Crystal; Case; Method; Remark; net Bader charge of the reacting Pt atom at the TS [e]; net Bader charge of the reacting C atom at the TS [e]; net Bader charge of the reacting S atom at the TS [e]
bare Pt(111) slab; "reaction C4H9S* → C4H9* + S* at a full inhibitor layer of butanethiol (bound by BuSH → C4H9S* + ½ H2; 5.4 per nm²), 1.67 nm² surface unit cell"; r2SCAN+rVV10; the reference surface relaxed to a lower form; 0.07; -0.09; -0.12